According to r2SCAN ΔSCF, an O atom (of a hydroxyl; neighbours Ga at 2.06 Å (which has 5 O), Zn at 2.07 Å (4 O), In at 2.36 Å (5 O); H at 0.976 Å; 0.98 Å from the defect) at an O vacancy holding two H (charge +2; as one H on metal and a hydroxyl; the missing O was bonded to 1 In, 1 Ga and 1 Zn; nearest metals Ga at 2.1 Å, Zn at 2.5 Å, In at 2.7 Å, Zn at 3.3 Å and Ga at 3.5 Å) in amorphous In-Ga-Zn oxide (In:Ga:Zn = 1:3:6) (remark: a learned potential made the glass; without the cell's charged background, about 0.2 eV higher per unit of positive charge) has a XPS chemical shift ΔE$_{b}$ of the O 1s level relative to its mean in the defect-free film of 1.44 eV. At the HSE06 ΔSCF on r2SCAN geometries level, an O atom (neighbours Ga at 1.81 Å (which has 4 O), Zn at 1.88 Å (4 O), In at 2.10 Å (5 O); 3.72 Å from the defect) at an O vacancy holding one H (charge -1; as H on metal; the missing O was bonded to 2 In and 1 Zn; nearest metals Zn at 1.4 Å, Ga at 1.5 Å, In at 2.4 Å, Zn at 2.9 Å and Zn at 3.5 Å) in a-InGaZnO$_{4}$ cooled at a rate of 3 × 10¹² K/s (remark: not checked against measurements; a learned potential made the glass; metals trap two of the electrons, and in HSE06 such forms are almost never as stable as charge +1; without the cell's charged background, about 0.2 eV higher per unit of positive charge) shows a XPS chemical shift ΔE$_{b}$ of the O 1s level relative to its mean in the defect-free film of -0.59 eV. According to r2SCAN ΔSCF, an O atom (bonded to 1 Ti at 1.77 Å and 1 Hf at 1.93 Å with an angle of 145°; 2.9 Å from the defect's centre; 1.8 Å into the monoclinic HfO2(010) from the electrode's outer plane) at Al on Hf's site (3.3 Å into the monoclinic HfO2(010) from the electrode's outer plane) in a stack of TiN(001)/monoclinic HfO$_{2}$(010)/TiN(001) capacitor with excess oxygen (3.7 atoms/nm²) (remark: atoms' shifts narrowly missed their lab check; one small model of the interface) has an O 1s core-level shift (CLS) referenced to the same atom in the defect-free cell of -0.68 eV. According to HSE06 ΔSCF, an O atom (bonded to 2 Al at 1.76 to 1.84 Å and 1 Zn at 2.03 Å; 0.3 Å into the amorphous Al2O3 from the interface) in a stack of amorphous Al$_{2}$O$_{3}$ film on amorphous InGaZnO$_{4}$ (remark: atoms' shifts narrowly missed their lab check; one small model of the interface; the band offset between the layers probably has the wrong sign) has an O 1s core-electron binding energy shift (ΔCEBE), with the a-InGaZnO$_{4}$ interior average set to zero of 0.19 eV. According to HSE06 ΔSCF on r2SCAN geometries, lithium incorporated on the zinc sublattice complexed with magnesium incorporated on the zinc sublattice in zincite (ZnO) (charge -1, atom: O with 1 Mg at 1.92 Å, 2 Zn at 1.92 Å and 1 Li at 1.98 Å, 1.9 Å from the defect) (remark: such values missed their lab check) has an E$_{B}$(O 1s) − E$_{B}$(O 1s, perfect crystal) of -1.16 eV. According to HSE06 ΔSCF on r2SCAN+rVV10 geometries, an O atom (in a molecule with no bond to the surface; bonded to C; one of 6 alike) of intact adsorbed dicobalt hexacarbonyl tert-butylacetylene on amorphous SiO2 with 4.1 OH per nm² (coverage 0.69 per nm²) (remark: not checked against measurements; one small patch, and a learned potential made the glass; the surface is metastable, as it has a lower form) has a core-level O 1s binding-energy shift (relative to O bonded to C in gaseous CCTBA) of -0.55 eV. At the r2SCAN ΔSCF level, nitrogen incorporated on the oxygen sublattice in rutile SnO$_{2}$ (charge -1, atom: O with 3 Sn at 2.01 to 2.10 Å, 2.7 Å from the defect) (remark: such values missed their lab check) shows an E$_{B}$(O 1s) − E$_{B}$(O 1s, perfect crystal) of -0.76 eV, an O 1s BE shift due to initial-state effects, relative to the perfect lattice of -0.73 eV and a final-state term of the O 1s CLS (referenced to the defect-free bulk) of -0.03 eV. At the LAK ΔSCF on r2SCAN geometries level, an O atom (neighbours Ga at 1.86 Å (which has 5 O), Zn at 2.01 Å (5 O), In at 2.13 Å (6 O)) in amorphous In-Ga-Zn oxide (In:Ga:Zn = 3:2:1) (defect-free, quenched sample 2) (remark: not checked against measurements; a learned potential made the glass) shows a XPS chemical shift ΔE$_{b}$ of the O 1s level relative to its mean in the defect-free film of -0.77 eV.